Compound, Space group, Case, Method, Remark, Result, measured
GeRu5Ti4(101) surface, P4/mmm, 9.0 Å thin film, HISS, doubtful: it includes the strain energy of another functional's geometry, E_surf 3.26 J/m², -
GeS3Se5Sn3, P3m1, "Cr(Sn) (site 2 of 3), 1 out of 12", DFT-r2SCAN, doubtful: it includes the strain energy of another functional's geometry, substitution energy E_sub -0.35 eV, -
MoS6Se2Ta3, Imm2, "Sb(S) (site 2 of 3), 1 out of 12", PET-MAD-S 1.6 (machine-learned potential), doubtful: it includes the strain energy of another functional's geometry, substitution energy E_sub 2.62 eV, -
CGeSi6, Pmm2, "neutral Vac(Si) (site 4 of 6), 32-atom supercell, referenced to the pure elements", SevenNet-0 (machine-learned potential), -, energy of formation 0.98 eV, -
Ag2Mn2Se6Ti, P-31m, -, WC, -, mean density of states in a window of roughly ±0.4 eV centred on EF 0.517 states/eV per atom; spin polarisation near the Fermi level 53.21 %; largest atomic spin magnetic moment 3.606 μ_B, -
BiSb3S2Se4, Pm, -, rVV10, -, heat of formation -0.31 eV/atom, -
MoCoNi2, I4/mmm, "(100) surface, 3.5 Å film", DFT-r2SCAN, -, E_surf 2.85 J/m², -
Ga3MgY4, P4/mmm, "neutral Vac(Mg), supercell of 32 atoms", r2SCAN+D3(BJ), -, mean density of states in a window of roughly ±0.4 eV centred on EF 0.532 states/eV per atom, -
Nb3Si2, P4/mbm, "Sn substituting for Nb (4-fold site), 1 in 18", DFT-HSE06, -, mean density of states in a window of roughly ±0.4 eV centred on EF 0.409 states/eV per atom, -
Ti4WGe3, I4/mcm, "(101) surface, 4.5 Å film", DFT-PBEsol, -, E_surf 2.06 J/m², -
SeV2, P4/nmm, "ultrathin sheet, 3-layer-thick film", HISS+SOC, -, computed energy band gap 0.00 eV, -
InNi6Sb, P-6m2, -, DFT-r2SCAN, -, mean density of states in a window of roughly ±0.4 eV centred on EF 0.874 states/eV per atom, -
yttrium orthotantalate, I4_1/amd, -, DFT-HSE06, -, calculated density 6.326 g/cc; average nearest-neighbour interatomic distance 1.915 angstrom; cell length a 7.246 angstrom; lattice parameter c 6.676 angstrom; mean bond length at the Ta site for 4-fold coordination 1.843 angstrom, YTaO4 (phase not stated): density = 7.5 g/cm³ (Nb-activated phosphor)
BaHAt, P4/nmm, "(100) surface, 11.8 Å film", mBEEF, -, computed energy band gap 3.37 eV, -
Pt7Sr3Zn2, C2/m, "neutral Zn(i), supercell of 48 atoms", DFT-PBEsol, -, mean density of states in a window of roughly ±0.4 eV centred on EF 0.421 states/eV per atom, -
Fe3Pt5CoNi, Pm, -, PBEsol+DMFT, -, largest long-lived d-shell local moment in the paramagnetic state 2.763 μ_B; largest instantaneous d-electron local moment 2.944 μ_B, -